{"formula": "silicon", "case": "Zn substitutional next to a Zn substitutional, charge -1, spin 1/2, about C2h symmetry, nucleus: Si with 4 Si at 2.34 to 2.36 Å, 3.8 Å from the atom with the most spin, mean of 4 alike", "xc": "HSE06 hybrid DFT", "remark": "probably depends on the cell's size; the isotropic part lacks core polarization", "weakest principal silicon-29 hyperfine coupling [MHz]": -1.66, "intermediate-magnitude principal value of the ²⁹Si hyperfine tensor [MHz]": -1.70, "largest-magnitude principal value of the ²⁹Si hyperfine tensor [MHz]": -7.20}
{"formula": "beta-Si3N4", "sg": "P63/m", "case": "Mg on Si's site next to interstitial H, charge 0, spin 1/2, about Cs symmetry, nucleus: Si with 4 N at 1.74 Å, 3.3 Å from the atom with the most spin, mean of 2 alike", "xc": "HSE06 hybrid DFT", "remark": "the isotropic part lacks core polarization", "weakest principal silicon-29 hyperfine coupling [MHz]": 2.90, "intermediate-magnitude principal value of the ²⁹Si hyperfine tensor [MHz]": 4.28, "largest-magnitude principal value of the ²⁹Si hyperfine tensor [MHz]": 4.40}
{"formula": "4H-SiC", "sg": "P63mc", "case": "interstitial Ti, 4H polytype, charge +1, spin 3/2, about C3v symmetry, nucleus: Si with 4 C at 1.86 to 1.97 Å and 1 Ti at 2.47 Å, 2.47 Å from the atom with the most spin, mean of 3 alike", "xc": "HSE06 hybrid DFT", "remark": "the isotropic part lacks core polarization", "weakest principal silicon-29 hyperfine coupling [MHz]": 8.74, "intermediate-magnitude principal value of the ²⁹Si hyperfine tensor [MHz]": 9.34, "largest-magnitude principal value of the ²⁹Si hyperfine tensor [MHz]": 10.1}
{"formula": "α-quartz silica", "sg": "No. 154", "case": "Al substituting for Si next to Al substituting for Si, charge -1, spin 1/2, about C1 symmetry, nucleus: Si with 4 O at 1.58 to 1.62 Å, 3.92 Å from the atom with the most spin", "xc": "HSE06 hybrid DFT", "remark": "the isotropic part lacks core polarization", "weakest principal silicon-29 hyperfine coupling [MHz]": 0.21, "intermediate-magnitude principal value of the ²⁹Si hyperfine tensor [MHz]": 1.27, "largest-magnitude principal value of the ²⁹Si hyperfine tensor [MHz]": 1.53}